Formula  Space group  Case  Functional  Remark  Result
P(CH3)3 adsorbed on the θ-phase CuAl2 (101) surface, Al/Cu-terminated  -  1.41 nm² cell  rev-vdW-DF2  -  electron work function at a surface coverage of 2.8 nm⁻² 2.32 eV; average net Bader charge on each adsorbate at 2.8 nm^-2 0.00 e
cubic TaN(100) + 1.3 H/nm² (adsorbed on the bare surface)  -  0.77 nm² cell  RPBE//r2SCAN+rVV10  the starting surface has a lower form  φ 3.40 eV; Δφ vs. the unmodified surface 0.46 eV
PdSi  Pnma  free-standing 0.97 nm diameter [100] nanowire, 28 atoms per repeat, as Pd14Si14  PBEsol on rescaled r2SCAN geometries  this method missed its lab check on elements' work functions; partly reconstructed from the ideal cut  electron work function 4.73 eV
HfN  Fm-3m  free-standing 0.23 nm thick (100) film, 1 atomic layer  PBEsol on rescaled r2SCAN geometries  this method missed its lab check on elements' work functions  electron work function 4.03 eV